amorphous ternary oxide containing indium and zinc in a mole ratio of 1 to 3, O atom (neighbours Zn at 1.92 Å (which has 4 O), Zn at 1.93 Å (4 O), In at 2.06 Å (5 O), Zn at 2.32 Å (4 O); 3.52 Å from the defect) at an O vacancy (charge +2; the missing O was bonded to 2 In and 1 Zn; nearest metals In at 2.4 Å, In at 2.4 Å, Zn at 2.7 Å, Zn at 3.0 Å and Zn at 3.4 Å) by HSE06 ΔSCF on r2SCAN geometries (remark: not checked against measurements; a learned potential made the glass; without the cell's charged background, about 0.2 eV higher per unit of positive charge) => O 1s core-level binding energy shift relative to the O average in the defect-free film 0.03 eV
zinc-blende gallium(III) arsenide, Rh-for-Ga substitution, lowest-energy structure taken separately for each charge by HSE => defect relaxation volume in charge state +1 at E_F = E_VBM -2.9 Å^3, relaxation volume for q = +1, E_F at the CBM 15.8 Å^3, lower bound over defect orientations of the formation energy change per unit tensile biaxial strain in the (001) plane, charge +1, Fermi level at VBM -19 meV/%, upper bound over defect orientations of the formation energy change per unit tensile biaxial strain in the (001) plane, charge +1, Fermi level at VBM 32 meV/%, lowest slope of formation energy vs. tensile strain among defect orientations, uniaxial stress along [110], charge +1, Fermi level at the valence band maximum -45 meV/%, strain coefficient of the formation energy (tension positive) for uniaxial loading along [110] with free lateral relaxation, most positive over orientations, charge +1, Fermi level at E_V 26 meV/%
oxygen vacancy (V_O) close to the interface between amorphous La2O3 and amorphous SiO2, 0.1 Å from interface 2 in a-SiO2, coordinated by 2 La and 1 Si by HISS (remark: one site in one model; shallow levels aren't counted; a nearby site is lower; a lower state of another sort isn't counted; includes a wider rearrangement of the stack) => equilibrium trap charge state with E_F at E_v of a-La2O3 2 e, charge state of lowest formation energy at the conduction band minimum of amorphous La2O3 0.00 e
gaseous Hf(OMe)4(SMe2), name: (dimethyl sulfide)tetramethoxohafnium by G0W0@ωB97X-D3(BJ)//ωB97X-D3(BJ) (remark: not checked against measurements) => ionization energy of occupied level 1, counted from the highest, degenerate levels grouped 9.2 eV, ionization energy of occupied level 2, counted from the highest, degenerate levels grouped 9.7 eV, ionization energy of occupied level 3, counted from the highest, degenerate levels grouped 9.8 eV, ionization energy of occupied level 4, counted from the highest, degenerate levels grouped 10.1 eV, ionization energy of occupied level 5, counted from the highest, degenerate levels grouped 10.4 eV, ionization energy of occupied level 6, counted from the highest, degenerate levels grouped 10.7 eV
platinum (space group Fm-3m, No. 225), vacancy-mediated Sn diffusion on the Pt sublattice, path: the lowest for long-range travel by GGA-PBEsol (remark: this method missed its lab check) => lowest principal component of the activation elastic dipole tensor, transition state minus the orientation average of the ground state (positive if the crystal expands) -1.3 eV, ΔP_2 (ΔP_1 ≤ ΔP_2 ≤ ΔP_3), principal values of the saddle-point elastic dipole minus the orientation-averaged ground-state dipole, positive = expansive 3.2 eV, maximum eigenvalue of the elastic dipole difference P_saddle − ⟨P_gs⟩, with ⟨ ⟩ the average over orientations (positive = expansive) 11.7 eV
aqueous-phase reaction of NH2O⁻ with the hydrogen-terminated Si10 cage that cleaves the SiH(OH)-Si bond at an edge site representing the (100) surface, associative pathway, 3 additional explicit waters, etchant concentration 1 mol/L by ωB97M-V/C-PCM//B3LYP-D4 (remark: this method missed its lab check) => activation free energy at 25 °C (largest rise from the reactants or any earlier minimum) 41.4 kJ mol⁻¹, common logarithm of the transition-state theory (TST) rate per bond per second in 1 molar etchant at 25 °C 5.5
(0001) face of ruthenium with 25% of its hcp hollows filled by oxygen in a 2×2 superstructure, O atom (in C12H9Co2O6; bonded to C; O-C 1.18 Å) of reacted dicobalt hexacarbonyl tert-butylacetylene (split into C12H9Co2O6 (on O and Ru) and H (on Ru)), surface concentration Γ = 0.57 nm⁻² by r2SCAN+rVV10 (remark: other products may be lower) => height h above the top non-H atom of the adsorbate-free slab 1.4 Å
(0001) face of beta-Si3N4 bearing 6.0 OH and 6.0 NH species per square nanometre, F atom (bonded to W; one of 5 alike) of intact adsorbed WF6, surface concentration Γ = 0.67 nm⁻² by PBEsol ΔSCF on r2SCAN+rVV10 geometries (remark: its lab check passed, but had no case like this; the surface is metastable, as it has a lower form; a bond of the surface opens; less sure, as electrons probably drifted into a level that the hole pulls down) => F 1s core ionization energy (relative to the vacuum level of the surface with no adsorbate, calibrated using one experimental peak) 690.73 eV